| Formula | Case | Method | Remark | Quadrupole coupling C_Q of ²H [MHz] | Field-gradient asymmetry η |
|---|---|---|---|---|---|
| amorphous InGaZnO4 of low density (5.53 g/cm³) | H atom (of a hydroxyl; nearest O at 0.989 and 1.64 Å; its O has Zn at 1.87 Å (which has 4 O), Zn at 1.93 Å (4 O)) at interstitial H (charge +1; as a hydroxyl; nearest metals Zn at 2.4 Å, Zn at 2.5 Å, Zn at 2.7 Å, In at 3.1 Å and Ga at 3.4 Å) | LAK on r2SCAN geometries | such values missed their lab check, which had only other elements; a learned potential made the glass; includes a lasting rearrangement of the glass | 0.213 | 0.08 |